formula & case & method & result \\
\hline
Al(CH3)2(a) → Al(CH3)(a) + CH3(a), Al3Sc(111), Al/Sc termination & - & rev-vdW-DF2 & d_TS(Al-C), breaking bond 2.23 Å; absolute value of the transition-state imaginary frequency, frozen slab 16 cm-1; zero-point energy correction to the forward activation energy -0.03 eV \\
the reaction Al(CH3CH(CH2)CH3)(Me-amd)* → Al(Me-amd)* + CH3CH(CH2)CH3* on Al/Co-terminated CoAl(110) & Me-amd: N,N'-dimethylacetamidinate & rev-vdW-DF2 & d_TS(Al-C), breaking bond 3.31 Å; absolute value of the transition-state imaginary frequency, frozen slab 49 cm-1; Bader charge on the adsorbate in the transition state (net) 0.49 e; zero-point energy correction to the forward activation energy -0.08 eV \\